Calculated properties

[harmonic transition-state theory on r2SCAN+rVV10//rev-vdW-DF2] the reaction AlCl* + H* → Al* + HCl* on Al-terminated γ-TiAl(110) (remark: the same calculation in rev-vdW-DF2 missed its lab check on barriers; the slab's lower magnetic state isn't used): log₁₀(k1/s⁻¹), forward step, per site with θ = 1 for each adsorbed reactant, T = 200 °C = -16.7, log₁₀(k1/s⁻¹), forward step, per site with θ = 1 for each adsorbed reactant, T = 300 °C = -11.4, log₁₀(k1/s⁻¹), forward step, per site with θ = 1 for each adsorbed reactant, T = 400 °C = -7.7, log10 of the reverse rate constant in s⁻¹ at 300 °C, per site at unit coverages = 11.3